Compound  Space group  Method  Shear modulus μ [GPa]  Young's modulus E [GPa]  Poisson's ratio (μ)  Crystallographic density Dx [g/cm3]  B [GPa]  A^U
AlSiPS  P3m1  r2SCAN+rVV10  22.7  56.5  0.25  2.29  25.8  8.5
La2FePtO6  P-1  r2SCAN+U  32.8  91.9  0.40  8.15  146  7.1